RbH2SeI in #51 / PBEsol / reciprocal of the direction-averaged inverse hole effective mass 0.890 mₑ / VRH shear modulus G 3.15 GPa / Young's modulus (Voigt–Reuss–Hill average) 8.16 GPa / ν_VRH 0.293 / longitudinal wave velocity of the polycrystalline aggregate 1.867 km/s / S-wave velocity of the polycrystalline material 1.010 km/s
RbBiO2 in #15 / r2SCAN / lowest optical phonon frequency at Γ (imaginary shown as negative) 59.06 cm⁻¹